| Compound | Symmetry | System | Functional | Remark | Mean electron mass [m_e] |
|---|---|---|---|---|---|
| In$_{2}$Zn$_{2}$O$_{5}$ | P6$_{3}$/mmc | - | PBEsol+D3 | - | 0.14 |
| GeSi$_{2}$O$_{6}$ | C2 | - | DFT-PBE | - | 0.63 |
| Li$_{3}$AgH$_{8}$N$_{4}$ | I$\bar{4}$ | +3% (001) biaxial strain | AM05 | - | 0.50 |
| Zn$_{2}$Na$_{2}$O$_{3}$ | P2$_{1}$/c | - | DFT-r2SCAN | - | 0.27 |
| InGa3N4 | Pm | - | DFT-PBE | - | 0.10 |
| Sc3AlO6 | Cm | - | DFT-PBE | - | 1.61 |
| Sn$_{3}$PbBa$_{2}$O$_{9}$ | P4/mmm | +3% axial strain along [100] at fixed cross-section | DFT-PBE | - | 0.16 |
| PAsO$_{4}$ | Pnma | -0.8% (001) biaxial strain | PBE+D3(BJ) | doubtful | 1.17 |
| SnCdSi$_{2}$O$_{7}$ | C2 | - | DFT (LDA) | - | 0.36 |
| Ti$_{2}$HfSr$_{3}$O$_{9}$ | P$\bar{3}$m1 | - | DFT-PBE | - | 0.58 |
| ordered Mg$_{0.25}$Cd$_{0.5}$Zn$_{0.25}$O | P3m1 | - | DFT-r2SCAN | - | 0.17 |
| VNbO$_{5}$ | Cm | +3% (001) biaxial strain | DFT-PBE | doubtful | 0.96 |